Computed values

We ran DFT (r2SCAN) on a Ga atom (bonded to 4 O; 3.50 Å from the defect) at an O vacancy holding one H (charge -1; as H on metal; the missing O was bonded to 1 In, 1 Ga and 1 Zn; nearest metals In at 1.6 Å, Zn at 1.9 Å, Ga at 2.1 Å, Ga at 3.1 Å and Ga at 3.3 Å) in amorphous mixed oxide of indium, gallium and zinc in the atomic proportions 1:2:1 (remark: such values missed their lab check; a learned potential made the glass; it may ionize in a larger cell; metals trap two of the electrons, and in HSE06 such forms are almost never as stable as charge +1; includes a lasting rearrangement of the glass; the sign means little, as η is near 1) and found that its ⁷¹Ga quadrupole coupling constant (C_Q) is 13.5 MHz and its ηQ is 0.91.